{"compound": "tetragonal VMoO5 (vanadyl molybdate)", "space_group": "P4/n", "method": "rev-vdW-DF2", "net magnetic moment μ [μB per atom]": 0.10}